Relaxed structures from a DFT study of O3 adsorbed on α-quartz SiO2(10-10) with 7.6 vicinal silanols per nm²

They can include metastable forms and reference structures, such as a clean host or a free molecule. Learned potentials proposed many of the starting structures, and made any amorphous part.

A slab (H20O73Si30), relaxed in r2SCAN+rVV10 with the first 50 atoms held:
123
Lattice="11.1211 0 0 0.9374 11.7659 0 0 0 26" pbc="T T F"
O 2.27 1.44 5
O 9.13 3.794 5
O 4.869 6.147 5
O 11.729 8.5 5
O 7.468 10.853 5
H 1.326 1.627 5.058
H 8.186 3.98 5.058
H 3.925 6.333 5.058
H 10.785 8.686 5.058
H 6.524 11.04 5.058
H 9.507 0.821 5.15
H 5.245 3.174 5.15
H 0.985 5.527 5.15
H 7.845 7.88 5.15
H 3.584 10.234 5.15
O 10.154 1.363 5.607
O 5.894 3.716 5.607
O 1.633 6.069 5.607
O 8.493 8.422 5.607
O 4.232 10.776 5.607
Si 2.844 0.477 6.166
Si 9.704 2.83 6.166
Si 5.443 5.183 6.166
Si 1.182 7.536 6.166
Si 8.042 9.889 6.166
O 4.239 1.069 6.729
O 11.099 3.422 6.729
O 6.838 5.776 6.729
O 2.577 8.129 6.729
O 9.437 10.482 6.729
O 1.736 0.404 7.335
O 8.596 2.757 7.335
O 4.335 5.111 7.335
O 11.195 7.464 7.335
O 6.935 9.817 7.335
O 6.589 1.14 7.897
O 2.328 3.493 7.897
O 9.188 5.846 7.897
O 4.928 8.199 7.897
O 11.788 10.553 7.897
Si 5.005 1.33 8.123
Si 0.744 3.684 8.123
Si 7.604 6.037 8.123
Si 3.343 8.39 8.123
Si 10.203 10.743 8.123
Si 8.002 1.723 8.425
Si 3.741 4.076 8.425
Si 10.601 6.429 8.425
Si 6.34 8.782 8.425
Si 2.079 11.135 8.425
O 9.004 0.482 8.653
O 4.743 2.835 8.653
O 0.483 5.189 8.65
O 7.346 7.543 8.652
O 3.083 9.896 8.651
O 4.453 0.282 9.222
O 11.315 2.637 9.22
O 7.023 4.984 9.201
O 2.789 7.344 9.226
O 9.659 9.692 9.217
O 0.948 0.159 9.817
O 7.789 2.506 9.815
O 3.533 4.861 9.818
O 10.412 7.213 9.82
O 6.144 9.565 9.818
Si 0.604 1.626 10.405
Si 7.434 3.976 10.388
Si 3.221 6.334 10.409
Si 10.114 8.694 10.395
Si 5.81 11.035 10.402
O 8.751 4.567 11.112
O 4.568 6.907 11.101
O 11.464 9.264 11.089
O 7.138 11.6 11.136
O 1.918 2.192 11.165
O 10.452 1.501 11.389
O 6.181 3.845 11.397
O 8.895 8.608 11.441
O 4.557 10.907 11.411
O 1.998 6.224 11.457
O 11.134 4.611 12.242
O 6.937 7.031 12.262
O 4.264 2.306 12.412
O 2.644 9.349 12.416
O 9.485 11.701 12.398
Si 6.959 0.183 12.518
Si 2.675 2.543 12.549
Si 9.563 4.888 12.465
Si 5.354 7.257 12.465
Si 1.058 9.615 12.495
Si 10.001 0.61 12.665
Si 5.728 2.958 12.678
Si 1.43 5.298 12.663
Si 8.376 7.668 12.652
Si 4.101 10.014 12.684
O 6.762 1.738 12.885
O 2.457 4.088 12.946
O 9.397 6.439 12.871
O 5.137 8.795 12.894
O 11.988 11.168 12.867
O 2.139 1.565 13.746
O 9.033 3.931 13.683
O 4.849 6.278 13.667
O 11.57 8.674 13.687
O 7.341 10.993 13.723
H 10.641 8.777 13.949
H 2.87 0.011 14.034
O 10.146 1.495 14.009
H 1.204 1.614 14.005
H 9.727 2.381 14.004
O 5.888 3.845 14.016
H 8.105 3.995 13.957
H 5.471 4.734 14.005
O 1.323 6.153 14.023
H 0.978 7.068 13.957
O 8.443 8.52 14.024
H 8.018 9.403 14.019
O 4.247 10.902 14.026
H 6.408 11.06 13.983
H 4.182 6.598 14.297
O 3.161 7.316 15.761
O 3.153 5.186 16.063
O 2.798 6.318 16.453

A slab (H20O73Si30), relaxed in r2SCAN+rVV10 with the first 50 atoms held:
123
Lattice="11.1211 0 0 0.9374 11.7659 0 0 0 26" pbc="T T F"
O 2.27 1.44 5
O 9.13 3.794 5
O 4.869 6.147 5
O 11.729 8.5 5
O 7.468 10.853 5
H 1.326 1.627 5.058
H 8.186 3.98 5.058
H 3.925 6.333 5.058
H 10.785 8.686 5.058
H 6.524 11.04 5.058
H 9.507 0.821 5.15
H 5.245 3.174 5.15
H 0.985 5.527 5.15
H 7.845 7.88 5.15
H 3.584 10.234 5.15
O 10.154 1.363 5.607
O 5.894 3.716 5.607
O 1.633 6.069 5.607
O 8.493 8.422 5.607
O 4.232 10.776 5.607
Si 2.844 0.477 6.166
Si 9.704 2.83 6.166
Si 5.443 5.183 6.166
Si 1.182 7.536 6.166
Si 8.042 9.889 6.166
O 4.239 1.069 6.729
O 11.099 3.422 6.729
O 6.838 5.776 6.729
O 2.577 8.129 6.729
O 9.437 10.482 6.729
O 1.736 0.404 7.335
O 8.596 2.757 7.335
O 4.335 5.111 7.335
O 11.195 7.464 7.335
O 6.935 9.817 7.335
O 6.589 1.14 7.897
O 2.328 3.493 7.897
O 9.188 5.846 7.897
O 4.928 8.199 7.897
O 11.788 10.553 7.897
Si 5.005 1.33 8.123
Si 0.744 3.684 8.123
Si 7.604 6.037 8.123
Si 3.343 8.39 8.123
Si 10.203 10.743 8.123
Si 8.002 1.723 8.425
Si 3.741 4.076 8.425
Si 10.601 6.429 8.425
Si 6.34 8.782 8.425
Si 2.079 11.135 8.425
O 0.483 5.189 8.65
O 9.004 0.482 8.653
O 4.743 2.835 8.653
O 7.345 7.542 8.653
O 3.083 9.896 8.651
O 4.452 0.282 9.223
O 11.318 2.639 9.222
O 7.026 4.985 9.203
O 2.79 7.345 9.227
O 9.651 9.691 9.212
O 0.952 0.162 9.817
O 7.791 2.506 9.815
O 3.534 4.861 9.818
O 10.411 7.214 9.819
O 6.14 9.562 9.818
Si 0.608 1.628 10.408
Si 7.436 3.975 10.389
Si 3.211 6.331 10.41
Si 10.109 8.695 10.391
Si 5.806 11.032 10.402
O 8.752 4.564 11.119
O 4.548 6.902 11.124
O 11.457 9.277 11.078
O 7.137 11.594 11.132
O 1.919 2.197 11.172
O 10.453 1.503 11.389
O 6.18 3.842 11.393
O 1.975 6.214 11.442
O 8.891 8.605 11.438
O 4.557 10.903 11.415
O 11.127 4.609 12.273
O 6.928 7.037 12.264
O 4.265 2.315 12.428
O 2.634 9.349 12.407
O 9.487 11.695 12.391
Si 6.961 0.177 12.512
Si 9.553 4.886 12.479
Si 5.346 7.254 12.48
Si 1.049 9.621 12.487
Si 2.675 2.552 12.557
Si 9.999 0.612 12.663
Si 5.736 2.956 12.677
Si 1.426 5.305 12.67
Si 8.37 7.668 12.652
Si 4.09 10.01 12.686
O 6.765 1.731 12.876
O 9.387 6.439 12.876
O 5.125 8.791 12.906
O 11.989 11.173 12.867
O 2.46 4.099 12.952
O 9.013 3.931 13.693
O 4.88 6.26 13.685
O 11.542 8.678 13.668
O 7.341 10.991 13.72
O 2.135 1.575 13.753
H 0.959 7.082 13.936
H 10.613 8.79 13.928
H 2.855 0.012 14.032
O 10.133 1.496 14.007
H 1.2 1.625 14.009
H 9.71 2.381 14.005
O 5.926 3.841 14.014
H 8.08 3.986 13.955
H 5.525 4.738 14
O 1.343 6.183 14.017
O 8.442 8.525 14.021
H 8.015 9.407 14.017
O 4.23 10.901 14.027
H 6.408 11.061 13.979
H 4.171 6.498 14.302
O 2.858 8.331 15.397
O 3.323 6.35 16.094
O 2.752 7.457 16.292

A slab (H20O73Si30), relaxed in r2SCAN+rVV10 with the first 50 atoms held:
123
Lattice="11.1211 0 0 0.9374 11.7659 0 0 0 26" pbc="T T F"
O 2.27 1.44 5
O 9.13 3.794 5
O 4.869 6.147 5
O 11.729 8.5 5
O 7.468 10.853 5
H 1.326 1.627 5.058
H 8.186 3.98 5.058
H 3.925 6.333 5.058
H 10.785 8.686 5.058
H 6.524 11.04 5.058
H 9.507 0.821 5.15
H 5.245 3.174 5.15
H 0.985 5.527 5.15
H 7.845 7.88 5.15
H 3.584 10.234 5.15
O 10.154 1.363 5.607
O 5.894 3.716 5.607
O 1.633 6.069 5.607
O 8.493 8.422 5.607
O 4.232 10.776 5.607
Si 2.844 0.477 6.166
Si 9.704 2.83 6.166
Si 5.443 5.183 6.166
Si 1.182 7.536 6.166
Si 8.042 9.889 6.166
O 4.239 1.069 6.729
O 11.099 3.422 6.729
O 6.838 5.776 6.729
O 2.577 8.129 6.729
O 9.437 10.482 6.729
O 1.736 0.404 7.335
O 8.596 2.757 7.335
O 4.335 5.111 7.335
O 11.195 7.464 7.335
O 6.935 9.817 7.335
O 6.589 1.14 7.897
O 2.328 3.493 7.897
O 9.188 5.846 7.897
O 4.928 8.199 7.897
O 11.788 10.553 7.897
Si 5.005 1.33 8.123
Si 0.744 3.684 8.123
Si 7.604 6.037 8.123
Si 3.343 8.39 8.123
Si 10.203 10.743 8.123
Si 8.002 1.723 8.425
Si 3.741 4.076 8.425
Si 10.601 6.429 8.425
Si 6.34 8.782 8.425
Si 2.079 11.135 8.425
O 9.004 0.482 8.652
O 4.744 2.836 8.651
O 0.483 5.189 8.652
O 7.344 7.542 8.653
O 3.083 9.895 8.652
O 4.451 0.284 9.219
O 11.308 2.636 9.217
O 7.043 4.988 9.214
O 2.789 7.342 9.221
O 9.646 9.694 9.215
O 0.943 0.156 9.816
O 7.8 2.508 9.817
O 3.536 4.858 9.818
O 10.402 7.213 9.818
O 6.139 9.569 9.817
Si 0.601 1.624 10.4
Si 7.459 3.977 10.398
Si 3.214 6.331 10.403
Si 10.072 8.685 10.398
Si 5.803 11.038 10.402
O 1.92 2.197 11.144
O 8.782 4.556 11.131
O 4.554 6.898 11.114
O 11.401 9.263 11.12
O 7.126 11.606 11.144
O 10.459 1.499 11.397
O 6.203 3.851 11.402
O 1.975 6.216 11.43
O 8.824 8.57 11.413
O 4.539 10.928 11.4
O 11.146 4.64 12.34
O 4.275 2.291 12.379
O 6.898 6.995 12.358
O 2.621 9.346 12.374
O 9.478 11.706 12.393
Si 6.953 0.192 12.522
Si 2.688 2.542 12.521
Si 9.564 4.898 12.5
Si 5.314 7.256 12.493
Si 1.035 9.604 12.506
Si 9.996 0.608 12.67
Si 5.726 2.961 12.67
Si 1.469 5.312 12.679
Si 8.345 7.665 12.669
Si 4.073 10.016 12.656
O 5.128 8.815 12.847
O 6.764 1.746 12.895
O 2.497 4.09 12.912
O 9.382 6.45 12.887
O 11.974 11.16 12.882
O 2.143 1.573 13.724
O 9.017 3.941 13.71
O 4.754 6.308 13.701
O 11.587 8.655 13.707
O 7.338 11.003 13.73
H 2.835 0.012 14.009
O 10.136 1.495 14.012
H 1.21 1.633 13.985
H 9.711 2.378 14.012
O 5.846 3.851 14.012
H 8.088 4.01 13.98
H 5.414 4.73 14.008
O 1.53 6.183 14.033
H 1.118 7.071 14.023
O 8.456 8.546 14.018
H 10.657 8.731 13.974
H 8.025 9.426 14.02
O 4.198 10.893 14.011
H 6.403 11.056 13.982
H 3.881 6.505 14.069
O 3.179 8.384 15.408
O 5.233 8.751 15.954
O 4.016 8.86 16.227
